Computed values

DFT-PBE predicts that tetragonal Cd2CoGa2 (I4_1/amd) has an enthalpy of formation of 0.05 eV atom⁻¹.

DFT-PBEsol predicts that CuIn4AuSn4 (C2) has an enthalpy of formation of -0.07 eV atom⁻¹.